DFT results

Calculations on interstitial H next to interstitial O in bixbyite In2O3 (Ia-3) (charge 0, spin 1/2, about C1 symmetry, nucleus: O with 2 In at 2.13 to 2.18 Å and 1 O at 2.42 Å, part of the defect and with the most spin) with DFT-HSE06 (remark: this charge is never the stable one) yield an isotropic ¹⁷O hyperfine constant A_iso of -39.0 MHz, a uniaxial hyperfine constant b of the oxygen-17 nucleus (A∥ = a + 2b) of -119 MHz, a ¹⁷O quadrupolar coupling constant C_Q of -13.9 MHz, a η_Q of 0.24, an atomic spin population (Voronoi partitioning) of 0.787 electrons and a PAW-sphere s spin population of the atom of 0.011 electrons. With DFT-HSE06, we obtain for the C-Cu pair (C_Si–Cuᵢ) in alpha-quartz silica (charge +2, spin 1/2, about C1 symmetry, nucleus: O with 2 Si at 1.65 to 1.68 Å and 1 Cu at 2.14 Å, 2.14 Å from the atom with the most spin) an isotropic ¹⁷O hyperfine constant A_iso of -40.8 MHz, a uniaxial hyperfine constant b of the oxygen-17 nucleus (A∥ = a + 2b) of -12.1 MHz, a ¹⁷O quadrupolar coupling constant C_Q of 4.56 MHz, a η_Q of 0.82, an atomic spin population (Voronoi partitioning) of 0.063 electrons and a PAW-sphere s spin population of the atom of 0.005 electrons. Calculations on the N-H pair (N_O–Hᵢ) in rutile tin dioxide (charge +1, spin 1/2, about Cs symmetry, nucleus: O with 3 Sn at 2.07 to 2.09 Å and 1 H at 2.32 Å, 2.92 Å from the atom with the most spin, mean of 2 alike) with DFT-HSE06 (remark: a lower, rearranged state exists) yield an isotropic ¹⁷O hyperfine constant A_iso of -3.00 MHz, a uniaxial hyperfine constant b of the oxygen-17 nucleus (A∥ = a + 2b) of -2.66 MHz, a ¹⁷O quadrupolar coupling constant C_Q of 6.45 MHz, a η_Q of 0.17, an atomic spin population (Voronoi partitioning) of 0.013 electrons and a local p-channel spin population (PAW-sphere projection) of 0.011 electrons. Calculations on substitutional Cu on the Ga site (CuGa) in monoclinic gallium oxide (charge 0, spin 1, on the Ga site with 6 O at a mean 2.00 Å, about Cs symmetry, nucleus: O with 2 Ga at 1.84 to 1.94 Å and 1 Cu at 1.97 Å, 1.97 Å from the atom with the most spin, mean of 2 alike) with DFT-HSE06 yield an isotropic ¹⁷O hyperfine constant A_iso of -31.0 MHz, a uniaxial hyperfine constant b of the oxygen-17 nucleus (A∥ = a + 2b) of -15.2 MHz, a ¹⁷O quadrupolar coupling constant C_Q of 6.19 MHz, a η_Q of 0.40, an atomic spin population (Voronoi partitioning) of 0.173 electrons and a PAW-sphere s spin population of the atom of 0.009 electrons. With DFT-HSE06, we obtain for an interstitial N atom (Nᵢ) in monoclinic hafnium oxide (charge +2, spin 1/2, about C1 symmetry, nucleus: O with 1 N at 1.35 Å and 3 Hf at 2.21 to 2.43 Å, 1.35 Å from the atom with the most spin) an isotropic ¹⁷O hyperfine constant A_iso of -17.2 MHz, a uniaxial hyperfine constant b of the oxygen-17 nucleus (A∥ = a + 2b) of -26.4 MHz, a ¹⁷O quadrupolar coupling constant C_Q of -11.5 MHz, a η_Q of 0.19, an atomic spin population (Voronoi partitioning) of 0.137 electrons and a PAW-sphere s spin population of the atom of 0.002 electrons. With DD-PBE0 on HSE06 geometries, we obtain for an Al vacancy defect (VAl) in theta-alumina (charge -1, spin 1, on the Al site with 4 O at a mean 1.77 Å, about C2h symmetry, nucleus: O with 2 Al at 1.89 Å, with the most spin, mean of 2 alike) an isotropic ¹⁷O hyperfine constant A_iso of -27.6 MHz, a uniaxial hyperfine constant b of the oxygen-17 nucleus (A∥ = a + 2b) of -67.6 MHz, a ¹⁷O quadrupolar coupling constant C_Q of -15.7 MHz and an atomic spin population (Voronoi partitioning) of 0.918 electrons. Calculations on an interstitial N atom (Nᵢ) in baddeleyite (zirconia) (charge +2, spin 1/2, about C1 symmetry, nucleus: O with 1 N at 1.36 Å and 3 Zr at 2.26 to 2.44 Å, 1.36 Å from the atom with the most spin) with DFT-HSE06 yield an isotropic ¹⁷O hyperfine constant A_iso of -14.6 MHz, a uniaxial hyperfine constant b of the oxygen-17 nucleus (A∥ = a + 2b) of -22.7 MHz, a ¹⁷O quadrupolar coupling constant C_Q of -11.9 MHz, a η_Q of 0.39, an atomic spin population (Voronoi partitioning) of 0.117 electrons and a PAW-sphere s spin population of the atom of 0.002 electrons. With DD-PBE0 on HSE06 geometries, we obtain for C on O's site in HfZrO4 (Pc) (polar orthorhombic phase, Hf and Zr in alternate (001) planes, charge +3, spin 1/2, on the O site with 2 Hf and 2 Zr at a mean 2.19 Å, about C1 symmetry, nucleus: O with 1 C at 1.38 Å, 2 Zr at 2.16 to 2.48 Å and 1 Hf at 2.29 Å, 1.38 Å from the atom with the most spin) an isotropic ¹⁷O hyperfine constant A_iso of -8.69 MHz, a uniaxial hyperfine constant b of the oxygen-17 nucleus (A∥ = a + 2b) of -15.4 MHz, a ¹⁷O quadrupolar coupling constant C_Q of -6.57 MHz and an atomic spin population (Voronoi partitioning) of 0.091 electrons. Calculations on Si on the Hf site (SiHf) in tetragonal HfSiO₄ (hafnium silicate) (I4₁/amd) (charge -1, spin 1/2, about C1 symmetry, nucleus: O with 1 Si at 1.60 Å and 1 Hf at 2.15 Å, 2.41 Å from the atom with the most spin) with r2SCAN on HSE06 geometries (remark: in a test radical the isotropic part was over 25% off the all-electron value) yield an isotropic ¹⁷O hyperfine constant A_iso of -98.3 MHz and a uniaxial hyperfine constant b of the oxygen-17 nucleus (A∥ = a + 2b) of -7.91 MHz. With PBEsol on HSE06 geometries, we obtain for Pt on Ga's site in InGaZnO4 (P2/m) (Ga and Zn ordered in rows, charge +2, spin 1/2, about C1 symmetry, nucleus: O with 1 Pt at 1.91 Å, 1 Ga at 1.93 Å and 1 Zn at 2.13 Å, 1.91 Å from the atom with the most spin) an isotropic ¹⁷O hyperfine constant A_iso of -31.7 MHz, a uniaxial hyperfine constant b of the oxygen-17 nucleus (A∥ = a + 2b) of -19.6 MHz, a ¹⁷O quadrupolar coupling constant C_Q of 9.20 MHz and an atomic spin population (Voronoi partitioning) of 0.118 electrons. With DFT-HSE06, we obtain for the H-H pair (Hᵢ–Hᵢ) in rutile titanium dioxide (P4₂/mnm) (charge +1, spin 1/2, about C1 symmetry, nucleus: O with 3 Ti at 1.89 to 2.04 Å and 1 H at 2.01 Å, 2.04 Å from the atom with the most spin) (remark: this charge is never the stable one) an isotropic ¹⁷O hyperfine constant A_iso of 5.85 MHz, a uniaxial hyperfine constant b of the oxygen-17 nucleus (A∥ = a + 2b) of -2.77 MHz, a ¹⁷O quadrupolar coupling constant C_Q of -1.20 MHz, a η_Q of 0.58, an atomic spin population (Voronoi partitioning) of 0.014 electrons and a PAW-sphere s spin population of the atom of -0.001 electrons. Calculations on N on O's site next to interstitial H in Si2N2O (Cmc21) (charge -1, spin 1/2, about Cs symmetry, nucleus: O with 2 Si at 1.62 Å, 3.44 Å from the atom with the most spin) with DD-PBE0 on HSE06 geometries (remark: this charge is never the stable one) yield an isotropic ¹⁷O hyperfine constant A_iso of -28.2 MHz, a uniaxial hyperfine constant b of the oxygen-17 nucleus (A∥ = a + 2b) of -4.03 MHz, a ¹⁷O quadrupolar coupling constant C_Q of -5.39 MHz and an atomic spin population (Voronoi partitioning) of 0.070 electrons. Calculations on N on O's site next to a vacancy of O in rutile GeO2 (P42/mnm) (charge +2, spin 1/2, about C2v symmetry, nucleus: O with 3 Ge at 1.87 to 1.90 Å, 5.15 Å from the atom with the most spin, mean of 4 alike) with r2SCAN on HSE06 geometries (remark: in a test radical the isotropic part was over 25% off the all-electron value) yield an isotropic ¹⁷O hyperfine constant A_iso of -0.79 MHz and a uniaxial hyperfine constant b of the oxygen-17 nucleus (A∥ = a + 2b) of -0.50 MHz. Calculations on an interstitial H atom (Hᵢ) in cubic yttrium oxide (Ia3̄) (charge 0, spin 1/2, about C3 symmetry, nucleus: O with 4 Y at 2.26 to 2.32 Å and 1 H at 2.44 Å, 2.44 Å from the atom with the most spin, mean of 3 alike) with DFT-HSE06 (remark: this charge is never the stable one) yield an isotropic ¹⁷O hyperfine constant A_iso of -19.1 MHz, a uniaxial hyperfine constant b of the oxygen-17 nucleus (A∥ = a + 2b) of -12.2 MHz, a ¹⁷O quadrupolar coupling constant C_Q of -1.08 MHz, a η_Q of 0.68, an atomic spin population (Voronoi partitioning) of 0.070 electrons and a PAW-sphere s spin population of the atom of 0.003 electrons.